[r2SCAN with HSE06 band edges] AgHg2AlS4 (space group I-42m), Li on Hg's site, in the growth that favours it most (remark: further charges may be stable): formation energy with Fermi level at valence band top (charge -1) = 1.10 eV
[r2SCAN with HSE06 band edges] olivine-type Al2MgS4, Mg-on-Al antisite (MgAl), site 4a at 0 0 0, in the growth that favours it most (remark: further charges may be stable): formation energy with Fermi level at valence band top (charge 0) = 1.09 eV, formation energy with Fermi level at valence band top (charge -1) = 1.86 eV
[r2SCAN+rVV10] InSeTe2 (space group P2_1/m), (10-1) facet, outermost layer Te (out of TeSe), subsurface Se (out of TeSe) and Te: surface energy = 0.4 J/m2
[r2SCAN] cubic O2Zr (space group Fm-3m), (331) facet, outermost layer O, subsurface Zr: tensile surface stress averaged over directions = 2.8 N/m